DFT results

We ran RPBE on orthorhombic Al2 F8 K1 Rb1 [Cmmm, orthorhombic] (remark: doubtful: it includes the strain energy of another functional's geometry) and found that its energy of mixing from KAlF4 and RbAlF4 in the P4/mbm structure is 1.084 meV/atom.